DFT results

| Crystal | Symmetry | Theory | Density of states within about 0.2 eV of the Fermi level [states/eV per atom] |
|---|---|---|---|
| InGa4As3Sb2 | R3m | GGA-PBEsol | 0.031 |